Task: estimate the PBEsol on rescaled r2SCAN geometries result for one additional F atom incorporated in an amorphous Ru72B28 matrix (mean over cells, without zero-point energy) (remark: not checked against measurements; for H in metallic glasses such barriers are mostly above the measured ones; a learned potential made the glass).
Answer: activation energy for permeation per atom relative to F2 gas 1.64 eV

Task: estimate the PBEsol on rescaled r2SCAN geometries result for an extra N atom in amorphous W64B20N16 (in one cell, at the highest saddle of the easiest endless path, with nearby atoms B 1.47, B 1.48, W 2.13, W 2.14, W 2.31 Å away, without zero-point energy) (remark: not checked against measurements; exchange with the host's own atoms wasn't searched, and may be easier; for H in metallic glasses such barriers are mostly above the measured ones; a learned potential made the glass).
Answer: activation energy for permeation per atom relative to N2 gas 1.13 eV and activation energy for diffusion Q_d 2.21 eV

Q: What does RPBE on rescaled r2SCAN geometries give for one additional Ar atom incorporated in an amorphous WSi2 matrix (mean over cells, without zero-point energy) (remark: not checked against measurements; a cell of the glass isn't fully settled; the settled glass's own saddles weren't calculated, which makes the barrier unsure; the chain of hops may not join up in DFT; for H in metallic glasses such barriers are mostly above the measured ones; a learned potential made the glass)?
A: The permeation activation energy per atom relative to Ar gas is 8.97 eV.

Task: estimate the DFT (r2SCAN) result for one additional O atom incorporated in an amorphous Ta39Al14N47 matrix (mean over cells, without zero-point energy) (remark: not checked against measurements; a lower path may have been missed; an unconverged hop may be higher; for H in metallic glasses such barriers are mostly above the measured ones; a learned potential made the glass).
Answer: permeation activation energy (per atom, referenced to gas-phase triplet O2) -2.06 eV

Task: estimate the PBEsol on rescaled r2SCAN geometries result for one additional Cl atom incorporated in an amorphous Ir45Ta55 matrix (in one cell, at the highest saddle of the easiest endless path, with nearby atoms Ta 2.35, Ir 2.38, Ta 2.38, Ta 2.39, Ir 2.50, Ta 2.91 Å away, without zero-point energy) (remark: not checked against measurements; for H in metallic glasses such barriers are mostly above the measured ones; a learned potential made the glass).
Answer: activation energy for permeation per atom relative to Cl2 gas 2.57 eV

Q: What does RPBE on rescaled r2SCAN geometries give for one additional N atom incorporated in an amorphous Ta50Si20N30 matrix (in one cell, at the highest saddle of the easiest endless path, with nearby atoms Si 1.76, Ta 2.04, Ta 2.13 Å away, without zero-point energy) (remark: not checked against measurements; exchange with the host's own atoms wasn't searched, and may be easier; for H in metallic glasses such barriers are mostly above the measured ones; a learned potential made the glass)?
A: The activation energy for permeation per atom relative to N2 gas is 1.04 eV and the activation energy for diffusion Q_d is 1.64 eV.

Task: estimate the PBEsol on rescaled r2SCAN geometries result for one additional Br atom incorporated in an amorphous Ru50Ta50 matrix (in one cell, at the highest saddle of the easiest endless path, with nearby atoms Ru 2.33, Ta 2.39, Ta 2.50, Ru 2.61, Ru 2.71, Ta 2.74, Ta 2.77, Ta 2.85 Å away, without zero-point energy) (remark: not checked against measurements; the chain of hops may not join up in DFT; for H in metallic glasses such barriers are mostly above the measured ones; a learned potential made the glass).
Answer: activation energy for permeation per atom relative to Br2 gas 3.62 eV

Task: estimate the DFT (r2SCAN) result for one additional N atom incorporated in an amorphous Ti35Al15N50 matrix (in one cell, at the highest saddle of the easiest endless path, with nearby atoms Ti 1.81, Ti 1.98, Ti 2.23 Å away, without zero-point energy) (remark: not checked against measurements; exchange with the host's own atoms wasn't searched, and may be easier; for H in metallic glasses such barriers are mostly above the measured ones; a learned potential made the glass).
Answer: activation energy for permeation per atom relative to N2 gas 1.12 eV and activation energy for diffusion Q_d 3.28 eV